YSc2N3 (Pmmn, No. 59), aluminum incorporated on the scandium sublattice (site 1 of 2), 1 in 8 by LDA (remark: doubtful: it includes the strain energy of another functional's geometry) -> substitution energy E_sub 2.51 eV
Sc2RhGa8 (Cmmm, No. 65), tantalum incorporated on the scandium sublattice, 1 in 6 by HSE06 (remark: doubtful: it includes the strain energy of another functional's geometry) -> substitution energy E_sub 1.87 eV
LaCu2GeSi (I4mm, No. 107), arsenic incorporated on the silicon sublattice, 1 in 5 by r2SCAN -> substitution energy E_sub -0.48 eV
CaZnIn5 (P4/mmm, No. 123), hafnium incorporated on the calcium sublattice, 1 in 4 by rev-vdW-DF2 (remark: doubtful: it includes the strain energy of another functional's geometry) -> substitution energy E_sub 1.57 eV
MnNi3Se4 (P-43m), As substituting for Se, 1 in 16 by PBEsol -> substitution energy E_sub 0.67 eV
HfMoGa6 (P4/mmm), Ti substituting for Hf, 1 in 4 by BEEF-vdW (remark: doubtful: it includes the strain energy of another functional's geometry) -> substitution energy E_sub -0.05 eV
AgNCO (P21/m), Cl substituting for O, 1 in 8 by HSE06+D3(BJ) (remark: doubtful: it includes the strain energy of another functional's geometry) -> substitution energy E_sub 0.89 eV
In3AlN3As (P3m1, No. 156), tin incorporated on the arsenic sublattice, 1 in 4 by AM05 (remark: doubtful: it includes the strain energy of another functional's geometry) -> substitution energy E_sub 1.82 eV
Ag2AlTe3 (Cc, No. 9), antimony incorporated on the tellurium sublattice (site 3 of 3), 1 in 18 by r2SCAN (remark: doubtful: the cells may differ in a second way, such as a distortion that only some of them made, so their differences needn't come from the stated change) -> substitution energy E_sub 0.75 eV
As2Se3 (C2/m), Mn substituting for As (6-fold site), 1 in 12 by rVV10 -> substitution energy E_sub -0.56 eV
HfNiGa (P-62m, No. 189), lithium incorporated on the gallium sublattice, 1 in 9 by PBEsol -> substitution energy E_sub 1.68 eV
Ti2NiAu (P4mm), Cu substituting for Ni, 1 in 8 by PET-OMat-S (machine-learned potential) -> substitution energy E_sub 0.26 eV